Simulation summary

formula	symmetry	functional	result
rubidium cerium samarium sulfide Rb4Ce3SmS8	R-3m, no. 166	r2SCAN+rVV10	first-neighbor distance r(Sm–S) 2.84 Å; first-neighbor distance r(Ce–S) 2.87 Å; first-neighbor distance r(Rb–S) 3.33 Å
Dy-Pd-In compound DyPdIn	P-62m, no. 189	r2SCAN	first-neighbor distance r(Pd–In) 2.75 Å; first-neighbor distance r(Dy–Pd) 3.00 Å
potassium silver cadmium chloride K2AgCdCl5	Cmc21, no. 36	r2SCAN+rVV10	first-neighbor distance r(Ag–Cl) 2.46 Å; first-neighbor distance r(Cd–Cl) 2.59 Å; first-neighbor distance r(K–Cl) 3.03 Å
C16H14CuO6	P21/c, no. 14	r2SCAN+rVV10	first-neighbor distance r(H–O) 0.99 Å; first-neighbor distance r(H–C) 1.08 Å; first-neighbor distance r(C–O) 1.23 Å; dNN(C–C) 1.39 Å; first-neighbor distance r(Cu–O) 1.92 Å
Cl2 Fe1 I2	Cmmm, no. 65	r2SCAN+U+rVV10	first-neighbor distance r(Fe–Cl) 2.34 Å; first-neighbor distance r(Fe–I) 2.91 Å
C12H23PSe	P-1, no. 2	r2SCAN+rVV10	first-neighbor distance r(C–H) 1.09 Å; first-neighbor distance r(C–P) 1.83 Å; first-neighbor distance r(P–Se) 2.13 Å
Sc-Hf-Ni compound ScHfNi2	Fm-3m, no. 225	r2SCAN	first-neighbor distance r(Hf–Ni) 2.73 Å; first-neighbor distance r(Sc–Ni) 2.73 Å
potassium samarium terbium telluride K3Sm2TbTe6	C2/m, no. 12	r2SCAN+rVV10	first-neighbor distance r(Tb–Te) 3.11 Å; first-neighbor distance r(Sm–Te) 3.14 Å; first-neighbor distance r(K–Te) 3.47 Å
lanthanum copper arsenide LaCu2As2	P4/nmm, no. 129	r2SCAN	first-neighbor distance r(Cu–As) 2.39 Å; first-neighbor distance r(La–As) 3.24 Å
potassium indium bromide K3In4Br8	C2/m, no. 12	r2SCAN+rVV10	first-neighbor distance r(In–Br) 2.93 Å; first-neighbor distance r(K–Br) 3.23 Å
ordered Na1.5Li0.5MnO3	C2/m, no. 12	r2SCAN+U	first-neighbor distance r(Mn–O) 1.92 Å; first-neighbor distance r(Li–O) 1.98 Å; first-neighbor distance r(Na–O) 2.20 Å
C14H19N3O3	P-1, no. 2	r2SCAN+rVV10	first-neighbor distance r(H–O) 1.00 Å; first-neighbor distance r(H–N) 1.01 Å; first-neighbor distance r(C–H) 1.08 Å; first-neighbor distance r(C–O) 1.22 Å; first-neighbor distance r(C–N) 1.33 Å; dNN(C–C) 1.39 Å
Ta-Fe compound Ta2Fe	I4/mmm, no. 139	r2SCAN	first-neighbor distance r(Ta–Fe) 2.67 Å
Zr-Ru-Pt compound Zr3Ru2Pt	P4/mmm, no. 123	r2SCAN	first-neighbor distance r(Zr–Ru) 2.82 Å; first-neighbor distance r(Zr–Pt) 2.89 Å
lanthanum magnesium nitride La3MgN	Pmmm, no. 47	r2SCAN+rVV10	first-neighbor distance r(La–N) 2.55 Å; first-neighbor distance r(La–Mg) 3.66 Å
Pd6Pt2Au3	P-1	r2SCAN	first-neighbor distance r(Pd–Pt) 2.74 Å; dNN(Pd–Pd) 2.76 Å; first-neighbor distance r(Pd–Au) 2.79 Å